Calculated properties

a-Al$_2$O$_3$ (7.2 OH/nm²), surface Al atom (bonded to 4 O, and to O of the adsorbate; 1.2 Å below the adsorbate-free surface's top heavy atom) beside adsorbed atomic O, surface concentration Γ = 0.90 nm⁻²; HSE06 ΔSCF on r²SCAN+rVV10 geometries (remark: one small patch, and a learned potential made the glass; the surface is metastable, as it has a lower form; its calibration, in a metal, may not carry over; at best metastable, as a reacted form is lower; a bond of the surface opens); Al 2p3/2 XPS peak position on a binding-energy scale zeroed at the adsorbate-free surface's vacuum level and calibrated with one measured line: 79.06 eV